DFT results

r2SCAN predicts that LaPdCu2 (R3m) has a density of states N(E) averaged over approximately E_F ± 0.2 eV of 0.476 states/eV per atom and an average v_F of 4.436 10⁵ m/s.
r2SCAN predicts that TaAg3Zn2 (P4/mmm) has a density of states N(E) averaged over approximately E_F ± 0.2 eV of 0.378 states/eV per atom, a directionally averaged bare plasma frequency of 6.742 eV, a ħω_p,ab of 7.384 eV, a Drude plasma energy ħω_p along the c axis of 5.225 eV, a directionally averaged resistivity–mean free path product of 9.615 10⁻¹⁶ Ω m² and an ab-plane ρ × λ of 8.039 10⁻¹⁶ Ω m².
HSE12 gives VCrC (P3m1) a density of states N(E) averaged over approximately E_F ± 0.2 eV of 0.341 states/eV per atom and an average v_F of 5.535 10⁵ m/s.
OFR2 gives PdAu3 (I4/mmm) a density of states N(E) averaged over approximately E_F ± 0.2 eV of 0.313 states/eV per atom and an energy per atom referenced to the Pmm2 structure of -36.11 meV per atom.
PBEsol predicts that Al4RhNi (I422) has a density of states N(E) averaged over approximately E_F ± 0.2 eV of 0.425 states/eV per atom, a polycrystalline shear modulus in the Voigt-Reuss-Hill approximation of 41.48 GPa, a Hill Young's modulus E_H of 110.6 GPa, a second-order elastic constant C11 of 158.9 GPa, a second-order elastic constant C12 of 137.5 GPa and a second-order elastic constant C13 of 52.47 GPa.
r2SCAN predicts that MoSi2-type Ti2Pd (I4/mmm) (-4.5% biaxial strain in the (100) plane, other dimensions held) has a density of states N(E) averaged over approximately E_F ± 0.2 eV of 0.572 states/eV per atom, an average v_F of 4.454 10⁵ m/s, a strain energy of 76.22 meV per atom and an average in-plane stress (σ_xx + σ_yy)/2 (tensile > 0) of -18.85 GPa.
PBEsol gives CrMn2Ni (P4/mmm) (remark: doubtful) a density of states N(E) averaged over approximately E_F ± 0.2 eV of 0.902 states/eV per atom, an average v_F of 2.076 10⁵ m/s, a near-E_F spin polarization of -50.37 %, a polycrystalline shear modulus in the Voigt-Reuss-Hill approximation of 79.18 GPa, a Hill Young's modulus E_H of 206.6 GPa and a second-order elastic constant C11 of 227.6 GPa.
optB86b-vdW gives Cu2As (P4/nmm) a density of states N(E) averaged over approximately E_F ± 0.2 eV of 0.365 states/eV per atom.
HSE06 predicts that ordered InAs0.25P0.75 (Pm-3m) (-1% uniaxial strain along [110]) (remark: doubtful: the k-mesh, or the interpolation on it, may be too coarse) has a density of states N(E) averaged over approximately E_F ± 0.2 eV of 0.350 states/eV per atom.
MS-B86bl gives Si3C (Pmn21) (-1.5% biaxial strain in the (100) plane) a density of states N(E) averaged over approximately E_F ± 0.2 eV of 0.051 states/eV per atom, a strain energy of 7.410 meV per atom and an average in-plane stress (σ_xx + σ_yy)/2 (tensile > 0) of -5.342 GPa.
LDA gives RuNi (P4/nmm) a density of states N(E) averaged over approximately E_F ± 0.2 eV of 1.246 states/eV per atom and an average v_F of 3.609 10⁵ m/s.
r2SCAN gives WHfTiO6 (P312) a density of states N(E) averaged over approximately E_F ± 0.2 eV of 0.291 states/eV per atom, a near-E_F spin polarization of 99.48 % and a highest spin magnetic moment among all atomic sites of 0.830 μ_B.
LDA predicts that ZrIn2Al (I-4m2) has a density of states N(E) averaged over approximately E_F ± 0.2 eV of 0.351 states/eV per atom and an average v_F of 6.141 10⁵ m/s.
MS0 predicts that CaCuSi3 (I4mm) (on the lattice of CaPtSi3) has a density of states N(E) averaged over approximately E_F ± 0.2 eV of 0.192 states/eV per atom.
HSE06 gives Sc2Si (Cmcm) (on the lattice of Y2Si) a density of states N(E) averaged over approximately E_F ± 0.2 eV of 0.328 states/eV per atom.
HSE06 predicts that Ti3TaSi2 (Cmmm) has a density of states N(E) averaged over approximately E_F ± 0.2 eV of 0.572 states/eV per atom.
TM gives Cu3Sn (I4/mmm) a density of states N(E) averaged over approximately E_F ± 0.2 eV of 0.229 states/eV per atom and an average v_F of 9.878 10⁵ m/s.
PBEsol gives YNiAuZn (R3m) (+2.25% biaxial strain in the (0001) plane, other dimensions held) a density of states N(E) averaged over approximately E_F ± 0.2 eV of 0.578 states/eV per atom, an average v_F of 5.297 10⁵ m/s, a strain energy of 13.83 meV per atom and an average in-plane stress (σ_xx + σ_yy)/2 (tensile > 0) of 5.147 GPa.
r2SCAN predicts that ordered Sn0.375Si0.125Ge0.5 (Pmm2) (at 1.5 GPa) has a density of states N(E) averaged over approximately E_F ± 0.2 eV of 0.034 states/eV per atom.
WC+SOC gives NiAu3 (P4/mmm) a density of states N(E) averaged over approximately E_F ± 0.2 eV of 0.596 states/eV per atom and an average v_F of 4.443 10⁵ m/s.
optB88-vdW predicts that Ru2Ir2Co (Immm) has a density of states N(E) averaged over approximately E_F ± 0.2 eV of 1.094 states/eV per atom, a near-E_F spin polarization of 1.42 % and a highest spin magnetic moment among all atomic sites of 0.656 μ_B.
BLYP gives SrMo2Si2C (P4/mmm) a density of states N(E) averaged over approximately E_F ± 0.2 eV of 0.526 states/eV per atom.
PBEsol gives LaRu2Si2B (P4/mmm) a density of states N(E) averaged over approximately E_F ± 0.2 eV of 0.423 states/eV per atom, a polycrystalline shear modulus in the Voigt-Reuss-Hill approximation of 114.2 GPa, a Hill Young's modulus E_H of 282.3 GPa, a second-order elastic constant C11 of 392.4 GPa, a second-order elastic constant C12 of 123.8 GPa and a second-order elastic constant C13 of 68.90 GPa.
WC gives MgSc2Zr (P4/mmm) a density of states N(E) averaged over approximately E_F ± 0.2 eV of 1.147 states/eV per atom and an average v_F of 2.223 10⁵ m/s.
HSE06 gives Mg2YPd3 (P4/mmm) a density of states N(E) averaged over approximately E_F ± 0.2 eV of 0.356 states/eV per atom, a polycrystalline shear modulus in the Voigt-Reuss-Hill approximation of 24.94 GPa, a Hill Young's modulus E_H of 68.56 GPa, a second-order elastic constant C11 of 107.0 GPa, a second-order elastic constant C12 of 76.10 GPa and a second-order elastic constant C13 of 87.20 GPa.
HSE06 predicts that Ta4CP2N (P-3m1) has a density of states N(E) averaged over approximately E_F ± 0.2 eV of 0.359 states/eV per atom.
HSE06 gives TaRh (Pmma) a density of states N(E) averaged over approximately E_F ± 0.2 eV of 0.607 states/eV per atom and an average v_F of 5.385 10⁵ m/s.
MN15-L predicts that WPd3 (I4/mmm) (at 10 GPa) has a density of states N(E) averaged over approximately E_F ± 0.2 eV of 0.613 states/eV per atom and an average v_F of 4.276 10⁵ m/s.
LDA (VWN) predicts that BaAu3Si (I4mm) has a density of states N(E) averaged over approximately E_F ± 0.2 eV of 0.431 states/eV per atom.
PBEsol predicts that Ta3Rh (Pm-3n) has a density of states N(E) averaged over approximately E_F ± 0.2 eV of 0.508 states/eV per atom, a polycrystalline shear modulus in the Voigt-Reuss-Hill approximation of 114.5 GPa, a Hill Young's modulus E_H of 296.8 GPa, a second-order elastic constant C11 of 482.6 GPa, a second-order elastic constant C12 of 123.3 GPa and a second-order elastic constant C44 of 83.93 GPa.
SG4 predicts that SrCuIn (C2/m) has a density of states N(E) averaged over approximately E_F ± 0.2 eV of 0.532 states/eV per atom.
PBEsol predicts that InNiSn (P42/mmc) has a density of states N(E) averaged over approximately E_F ± 0.2 eV of 0.434 states/eV per atom, a polycrystalline shear modulus in the Voigt-Reuss-Hill approximation of 37.09 GPa, a Hill Young's modulus E_H of 97.22 GPa, a second-order elastic constant C11 of 139.0 GPa, a second-order elastic constant C12 of 53.95 GPa and a second-order elastic constant C13 of 59.52 GPa.